Computed values

[vdW-DF-C09] Ca2ScRuO6 (space group C2/m): net spin moment = 0.26 Bohr magnetons per atom
[GGA-PBEsol] HgAsP (space group R3m): D(E) averaged from about 0.2 eV below to about 0.2 eV above EF = 0.062 states/eV per atom
[r2SCAN+rVV10] tetragonal MnAu5Ag2 (space group I4/mmm): lowest optical-branch frequency at the BZ center (negative for an imaginary mode) = 56.38 1/cm
[CAM-B3LYP] cubic CaLa2O4 (space group Fd-3m), in the CaY2O4 lattice: computed Eg^dir = 8.418 eV, shear modulus (VRH average) = 19.25 GPa, E_VRH = 55.85 GPa, stiffness matrix element C11 = 200.6 GPa, stiffness matrix element C12 = 181.4 GPa, stiffness matrix element C44 = 30.52 GPa
[rVV10] rhombohedral In3Se4 (space group R-3m): lowest optical-branch frequency at the BZ center (negative for an imaginary mode) = 29.41 1/cm
[rSCAN] A15 V3Ge, +1.5% [110] uniaxial strain: D(E) averaged from about 0.2 eV below to about 0.2 eV above EF = 1.380 states/eV per atom, energy relative to the unstrained structure = 0.454 meV/atom, uniaxial stress (+ tensile, − compressive) = 1.640 GPa
[DFT-LDA] trigonal CdZn2O3 (space group P3m1), biaxially strained by +0.75% in the (10-10) plane: computed band gap Eg = 0.00 eV
[DFT-LDA] Ag2Zn3In3 (space group R32) (remark: doubtful): D(E) averaged from about 0.2 eV below to about 0.2 eV above EF = 0.184 states/eV per atom
[GLLB-SC] monoclinic HfS3 (space group P21/m), -3% [100] uniaxial strain: hole conductivity effective mass (directional harmonic mean) = 0.781 m₀
[DFT-LDA] VPd3 (space group Pm-3m), +3% uniaxial strain along [001]: D(E) averaged from about 0.2 eV below to about 0.2 eV above EF = 1.216 states/eV per atom, near-EF spin polarization = 88.94 %, max. atomic spin moment ms = 1.239 Bohr magnetons
[r²SCAN] monoclinic ZrPt3Ge4 (space group Pm), in the ZrNi3Ge4 lattice: D(E) averaged from about 0.2 eV below to about 0.2 eV above EF = 0.360 states/eV per atom
[N12] rhombohedral CsLaSTe (space group R3m), biaxially strained by -1.2% in the (0001) plane: mean atomic volume = 36.2 A^3/atom
[DFT-LDA] orthorhombic KTlCdSnSe4 (space group I222): hole conductivity effective mass (directional harmonic mean) = 0.999 m₀
[GGA-PBEsol] monoclinic Zn3Hg3Se5Te (space group C2/m): ΔHf = -0.19 eV/atom
[LDA (VWN)] Ta3Ru (space group Pm-3n): D(E) averaged from about 0.2 eV below to about 0.2 eV above EF = 0.653 states/eV per atom
[HSE] cubic V7Ru (space group Im-3m) (remark: without LO-TO splitting): highest Γ-point phonon frequency = 295 1/cm